{"formula": "monoclinic HfO2", "sg": "P21/c", "case": "interstitial Ni, charge -1, spin 1/2, about C1 symmetry", "xc": "r2SCAN on HSE06 geometries", "remark": "this charge is never the stable one", "net spin on all the Hf atoms [electrons]": 0.26, "net spin on all the Ni atoms [electrons]": 0.52, "net spin on all the O atoms [electrons]": 0.23}